Computed values

IrSr₃ (P6₃22) by GGA-PBEsol => electronic density of states near the Fermi level (within about 0.2 eV) 0.555 states/eV per atom, shear modulus (VRH average) 12.95 GPa, Young's modulus (Voigt–Reuss–Hill average) 32.80 GPa, C11 37.76 GPa, C12 14.51 GPa, C13 15.82 GPa
Ru₅Nb₃Ti₂ (P4/mmm), under +1.5% shear between [001] and [110] by HISS => calculated band gap Eg 0.00 eV